Simulation summary

When AlBN2 (P-3m1, no. 164) (P = 1.5 GPa) is calculated with PBE+D3(BJ), the a is 2.862 Å, the unit cell dimension c is 13.09 Å, the mass per unit volume is 2.354 g/cm^3, the average nearest-neighbour interatomic distance is 1.653 Å, the smallest first-neighbour distance of aluminum is 1.653 Å and the distance from aluminum to the furthest atom in its first coordination sphere is 1.653 Å.
When NbRu4MoC6 (P-6m2) (+4.5% uniaxial strain along [0001]) is calculated with GGA-PBEsol, the a is 2.860 Å, the unit cell dimension c is 17.21 Å, the mass per unit volume is 9.060 g/cm^3, the average nearest-neighbour interatomic distance is 2.161 Å, the smallest first-neighbour distance of ruthenium is 2.138 Å and the distance from ruthenium to the furthest atom in its first coordination sphere is 2.210 Å.
We ran GGA-PBE on CrMnB8 (C2/m, no. 12) (uniaxial strain ε = -1.2% along [100]) and found that its a is 7.091 Å, its cell parameter along the b axis is 2.904 Å, its unit cell dimension c is 7.197 Å, its mass per unit volume is 4.382 g/cm^3, its average nearest-neighbour interatomic distance is 1.784 Å and its smallest first-neighbour distance of boron is 1.712 Å.
When ordered Hf0.5Zr0.5O2 (Pmmn, no. 59) (+1.6% (001) biaxial strain) is calculated with GGA-PBE, the a is 3.663 Å, the cell parameter along the b axis is 3.663 Å, the unit cell dimension c is 10.45 Å, the mass per unit volume is 7.906 g/cm^3, the average nearest-neighbour interatomic distance is 2.087 Å and the smallest first-neighbour distance of oxygen is 2.082 Å.
We ran GGA-PBE on Cd4SnSe4Te (R3m) and found that its a is 4.152 Å, its unit cell dimension c is 50.92 Å, its mass per unit volume is 6.631 g/cm^3 and its average nearest-neighbour interatomic distance is 2.903 Å.
We ran GGA-PBEsol on Hf2W (Cmmm, no. 65) (uniaxial strain ε = +2.4% along [010]) and found that its a is 3.257 Å, its cell parameter along the b axis is 14.74 Å, its unit cell dimension c is 4.785 Å, its mass per unit volume is 15.63 g/cm^3, its average nearest-neighbour interatomic distance is 2.810 Å and its smallest first-neighbour distance of tungsten is 2.637 Å.
We ran GGA-PBE on Zr3N2O3 (Cmcm, no. 63) (+1.2% (001) biaxial strain) and found that its a is 4.111 Å, its cell parameter along the b axis is 10.82 Å, its unit cell dimension c is 10.62 Å, its mass per unit volume is 4.918 g/cm^3, its average nearest-neighbour interatomic distance is 2.138 Å and its smallest first-neighbour distance of oxygen is 2.122 Å.
When Sr2CrGaO5 (Ima2, no. 46) is calculated with PBE+U, the a is 15.18 Å, the cell parameter along the b axis is 5.834 Å and the unit cell dimension c is 5.605 Å.